Computed values

H-covered Si(001)-2×1, with one Ge atom just under the site, reaction H(g) + H* → H2(g) (abstraction by a radical) at a surface Si atom, 2.36 nm² surface cell / HSE06-D3(BJ)//r2SCAN+rVV10 (remark: not checked against measurements) / reaction energy from separated reactants to separated products: -1.08 eV / reaction energy excluding product desorption (separated reactants to adsorbed products): -1.13 eV / energy of desorption of the gaseous product: 0.05 eV
clean tungsten (110) surface, reaction HfCp(NMe2)3 → C11H22HfN3* + H* (by C-H scission; HfCp(NMe2)3 = (cyclopentadienyl)tris(dimethylamido)hafnium) at a full inhibitor layer of trichloro(propyl)silane (bound by Si(nPr)Cl3 → SiC3H7* + 3 Cl*; 1.3 per nm²), less one molecule per cell,, 1.48 nm² supercell / rev-vdW-DF2//r2SCAN+rVV10 (remark: not checked against measurements; the inhibitors move aside, over an unknown barrier) / ΔE_rxn (separated reactants → adsorbed products): -3.65 eV
the reaction HCOOH* → CHOH* + O* on Mo(110) precovered with 6.2 O per nm², 1.12 nm² cell / optB88-vdW//rev-vdW-DF2 (remark: not checked against measurements; the layer rearranges into a higher form than its reference, and a lower one may exist) / reaction energy relative to isolated adsorbed species, without coadsorbate interactions: -1.06 eV
CH3N(CH3)CH2CHN(CH3)CH3* → CH3N(CH3)CH2CN(CH3)CH3* + H* on Co(0001) / RPBE//rev-vdW-DF2 (remark: not checked against measurements) / reaction energy relative to isolated adsorbed species, without coadsorbate interactions: -0.09 eV
reaction between adsorbed H2O and one oxygen adatom forming 2 surface-bound OH species on the (111) face of copper / rev-vdW-DF2 (remark: not checked against measurements) / reaction energy relative to isolated adsorbed species, without coadsorbate interactions: -0.55 eV
elementary step SiHCl3* → SiCl3* + H* on the Si-terminated (011) surface of IrSi (axes b < a < c) / rev-vdW-DF2 (remark: not checked against measurements) / reaction energy relative to isolated adsorbed species, without coadsorbate interactions: -1.40 eV
the reaction SiCl* → Cl* + Si* on Ru(0001) / r2SCAN+rVV10//rev-vdW-DF2 (remark: not checked against measurements) / reaction energy relative to isolated adsorbed species, without coadsorbate interactions: -0.42 eV
*SiN(C(CH3)(NCH3))(CH3) dissociation to *Me-amd + *Si on Ni(111), Me-amd: N,N'-dimethylacetamidinate / RPBE//rev-vdW-DF2 (remark: not checked against measurements) / reaction energy relative to isolated adsorbed species, without coadsorbate interactions: 0.61 eV
a-SiO2 (4.1 OH/nm²), reaction O-H* + HfCp2Cl2 → O-Hf(C5H5)2Cl* + HCl (HfCp2Cl2 = dichlorobis(cyclopentadienyl)hafnium) at a full inhibitor layer of acetic acid (bound by AcOH + OH* → C2H3O2* + H2O; 3.4 per nm²), less one molecule per cell,, 1.45 nm² supercell / optB88-vdW//r2SCAN+rVV10 (remark: not checked against measurements; one patch of a glass that a learned potential made; the slab has a lower form) / ΔE_rxn (separated reactants → adsorbed products): -0.20 eV
hydroxylated α-Al2O3(0001), with 15.3 bridging OH per nm², reaction O-H* + O-SiCl3* → (O)2SiCl2* + HCl (later ligand exchange; following O-H* + SiCl4 → O-SiCl3* + HCl; the grafted Si is bonded to one O of the surface), 1.37 nm² cell / rev-vdW-DF2//r2SCAN+rVV10 (remark: not checked against measurements) / reaction energy with products at infinite separation: 0.80 eV / energy change of reaction to the separated products at the most favorable site identified: 0.53 eV / ΔE_rxn (adsorbed products, before desorption): 0.30 eV / energy of desorption of the gaseous product: 0.50 eV
H loss from HN(CH3)2* to give N(CH3)2* and H* on the N-terminated (10-11) facet of epsilon-TaN / rev-vdW-DF2 (remark: not checked against measurements) / reaction energy relative to isolated adsorbed species, without coadsorbate interactions: -0.88 eV
reaction Mo(N(CH3)2)4* + H* → Mo(N(CH3)2)3* + HN(CH3)2* on Si-terminated Mo3Si(110) / r2SCAN+rVV10//rev-vdW-DF2 (remark: this method puts whole depositions too far uphill; an adsorbed state has a lower form, perhaps behind a barrier) / reaction energy relative to isolated adsorbed species, without coadsorbate interactions: -3.42 eV
bare TiN(100), reaction RuCp2 → C10H9Ru* + H* (by C-H scission, on the surface's metal atoms; RuCp2 = bis(cyclopentadienyl)ruthenium) at a full inhibitor layer of trimethoxy(propyl)silane (bound by Si(nPr)(OMe)3 → SiC5H13O2* + CH3O*; 1.7 per nm²), less one molecule per cell,, 1.78 nm² cell / rev-vdW-DF2//r2SCAN+rVV10 (remark: not checked against measurements; other bonds change too) / ΔE_rxn (separated reactants → adsorbed products): 0.11 eV
Si4O5N2 glass, reaction Si-N + HF → Si-F + H-N of one molecule with one Si-N bond, mean of representative bonds, n = 3 / rev-vdW-DF2 on r2SCAN+rVV10 geometries (remark: the same calculation in r2SCAN+rVV10 missed its lab check on reaction energies; a learned potential made the glass; at some sites the attacked bond doesn't fully break) / reaction energy ΔE referenced to the isolated molecule and the bare glass, negative if favorable: 0.22 eV
the reaction Al(CH3CH(CH2)CH3)2* + Ti(CH3)Cl3* → Al(CH3CH(CH2)CH3)2Cl* + Ti(CH3)Cl2* on Al-terminated γ-TiAl(110) / rev-vdW-DF2 (remark: this method puts whole depositions too far uphill) / reaction energy relative to isolated adsorbed species, without coadsorbate interactions: 0.32 eV
hydrogenated amorphous silicon carbonitride (a-SiCN:H, 39 at.% H, Si36N22C28H54 cell), reaction Si-N + HCl → Si-Cl + H-N of one molecule with one Si-N bond, one representative 1.77 Å bond, attacked Si coordinated by 3 N and 1 C, leaving N by 3 Si at 118° and 122° to that bond / rev-vdW-DF2 on r2SCAN+rVV10 geometries (remark: the same calculation in r2SCAN+rVV10 missed its lab check on reaction energies; the glass is a bond-switching model) / reaction energy ΔE referenced to the isolated molecule and the bare glass, negative if favorable: -0.61 eV
the reaction AlCpCl* → AlCl* + (Cp)* on Al-terminated θ-CuAl2(001) / RPBE//rev-vdW-DF2 (remark: this method puts whole depositions too far uphill) / reaction energy relative to isolated adsorbed species, without coadsorbate interactions: 0.26 eV
the reaction COOH* → CO* + OH* on Co/Si-terminated CoSi2(110) / RPBE//rev-vdW-DF2 (remark: not checked against measurements) / reaction energy relative to isolated adsorbed species, without coadsorbate interactions: -1.17 eV
clean GaN (10-10) facet, reaction Zn(C2H5)2(g) → ZnC2H5* + C2H5* (dissociative adsorption; ZnC2H5 goes to the N atom and C2H5 to the Ga atom) at two bonded surface atoms (bare Ga and bare N), 1.32 nm² surface cell / RPBE//r2SCAN+rVV10 (remark: not checked against measurements) / E(product) − E(separated reactants): -1.42 eV
reaction CoCp2* + H* → Co(Cp)* + CpH* on Co/Si-terminated CoSi(100) / rev-vdW-DF2 (remark: this method puts whole depositions too far uphill) / reaction energy relative to isolated adsorbed species, without coadsorbate interactions: -2.03 eV
Si52N56H16 supercell representing Si-rich amorphous SiN:H with 13 at% H, reaction Si-Si + H2O → Si-OH + H-Si of one molecule with one Si-Si bond, representative site, bond length 2.5 Å, first shell of attacked Si: 3 N + 1 Si, first shell of leaving Si: 3 N + 1 Si at 81°, 109°, 133° to the bond / r2SCAN+rVV10 (remark: this method missed its lab check on reaction energies; the glass is a bond-switching model; the attacked bond doesn't fully break) / reaction energy ΔE referenced to the isolated molecule and the bare glass, negative if favorable: -0.46 eV
a-TiO2 (4.1 OH/nm²), reaction O-H* + HfCpCl3 → O-Hf(C5H5)Cl2* + HCl (HfCpCl3 = trichloro(cyclopentadienyl)hafnium), 1.46 nm² supercell / HSE06-D3(BJ)//r2SCAN+rVV10 (remark: not checked against measurements; one patch of a glass that a learned potential made) / ΔE_rxn (separated reactants → adsorbed products): -1.50 eV / reaction energy from the separated reactants to the separated products: -1.00 eV / energy required to desorb the gaseous product: 0.50 eV
native cobalt oxide, modelled as wurtzite CoO(0001) with 5.7 bridging OH/nm², reaction O-H* + MoO2Cl2 → O-MoO2Cl* + HCl at a full inhibitor layer of acetic acid (bound by AcOH + OH* → C2H3O2* + H2O; 5.7 per nm²), less one molecule per cell,, 1.40 nm² supercell / HSE06-D3(BJ)//r2SCAN+rVV10 (remark: not checked against measurements) / ΔE_rxn (separated reactants → adsorbed products): -1.39 eV / reaction energy from the separated reactants to the separated products: -0.97 eV
the reaction PO* → O* + P* on Al-terminated Al3Ta(110) / r2SCAN+rVV10//rev-vdW-DF2 (remark: not checked against measurements) / reaction energy relative to isolated adsorbed species, without coadsorbate interactions: -1.56 eV
amorphous HfO2 with 6.7 OH per nm², reaction O-H* + Hf(NMe2)4 → O-Hf(NMe2)3* + HNMe2 (Hf(NMe2)4 = tetrakis(dimethylamido)hafnium) at a full inhibitor layer of (dimethylamino)trimethylsilane (bound by SiMe3(NMe2) + H* → SiC3H9* + C2H7N; 2.5 per nm²), 1.19 nm² cell / HSE06-D3(BJ)//r2SCAN+rVV10 (remark: not checked against measurements; a surface atom is drawn up, over an unknown barrier; one patch of a glass that a learned potential made) / ΔE_rxn (separated reactants → adsorbed products): -0.46 eV / reaction energy from the separated reactants to the separated products: -0.21 eV
Ir(CH2CHCH)(CO)3(ads) → Ir(CO)3(ads) + CH2CHCH(ads) on Ir(211) / optB88-vdW//rev-vdW-DF2 (remark: this method puts whole depositions too far uphill) / reaction energy relative to isolated adsorbed species, without coadsorbate interactions: -1.46 eV
Si(110) surface with each topmost Si atom capped by one hydrogen atom, reaction Si-H* + SiHCl3 → Si-SiHCl2* + HCl, 1.25 nm² supercell / optB88-vdW//r2SCAN+rVV10 (remark: not checked against measurements) / ΔE_rxn (separated reactants → adsorbed products): 0.42 eV / reaction energy from the separated reactants to the separated products: 0.69 eV / energy of the separated products relative to the separated reactants, with surface annealing: 0.58 eV / energy required to desorb the gaseous product: 0.27 eV
bare GaAs(110), etch step (*AsF)(*F)GaF2 → the surface without it + GaF3(g) (GaF3 leaving; once the site has reacted with 3 F2), 1.35 nm² cell / RPBE//r2SCAN+rVV10 (remark: not checked against measurements) / ΔE_rxn (to separated products): 0.57 eV
the reaction MoCl2* + H* → MoCl* + HCl* on Si-terminated hexagonal MoSi2(10-11) / r2SCAN+rVV10//rev-vdW-DF2 (remark: this method puts whole depositions too far uphill; a bond is so stretched that an adsorbate may be little more than its pieces) / reaction energy relative to isolated adsorbed species, without coadsorbate interactions: 1.40 eV
4H-SiC(0001), otherwise H-terminated, reaction BH2* → BH* + H* (decomposition of an adsorbed fragment; the group's H moves to a surface Si atom that is two bonds from its site) at two neighbouring top atoms (Si-BH2 and bare Si), 0.98 nm² surface cell / RPBE//r2SCAN+rVV10 (remark: not checked against measurements) / E_rxn: 0.57 eV
the reaction SiH* → H* + Si* on Rh(211) / RPBE//rev-vdW-DF2 (remark: not checked against measurements) / reaction energy relative to isolated adsorbed species, without coadsorbate interactions: -0.31 eV
the reaction Ni(CH3N(CH3)CHCH(CH3)O)* → Ni* + CH3N(CH3)CHCH(CH3)O* on Ni/Si-terminated NiSi(111) / rev-vdW-DF2 (remark: this method puts whole depositions too far uphill) / reaction energy relative to isolated adsorbed species, without coadsorbate interactions: -0.18 eV